First-principles data

1. monoclinic HfO2 (space group P21/c), F on O's site next to interstitial F, charge +1, spin 1/2, on the O site with 3 Hf at a mean 2.08 Å, about C1 symmetry, nucleus: Hf with 7 O at 2.06 to 2.20 Å, 2.16 Å from the atom with the most spin: PBEsol on HSE06 geometries (remark: a lower, rearranged state exists) local spin population from Voronoi analysis -0.011 electrons
2. c-elemental silicon, substitutional Al next to O in an interstitial position, charge 0, spin 1/2, about Cs symmetry, nucleus: Si with 4 Si at 2.35 to 2.36 Å, 5.74 Å from the atom with the most spin: r²SCAN on HSE06 geometries (remark: this charge is never the stable one; probably depends on the cell's size; sensitive to the k-mesh) local spin population from Voronoi analysis 0.015 electrons